DFT results

hybrid DFT (HSE06) predicts that orthorhombic Br5In3Sn in P212121 has a calculated direct band gap of 2.74 eV, a calculated band gap in the presence of spin-orbit coupling of 2.58 eV and a calculated Eg^dir (with SOC) of 2.67 eV.

hybrid DFT (HSE06) predicts that orthorhombic BFrNa2S3 in Pmmn has a calculated direct band gap of 3.56 eV, a calculated band gap in the presence of spin-orbit coupling of 3.45 eV and a calculated Eg^dir (with SOC) of 3.56 eV.